Simulation summary

crystal	theory	BS-doublet energy relative to the quartet state [kJ/mol]
gaseous RuF5	ωB97M-V//PBE0-D3(BJ)	58.3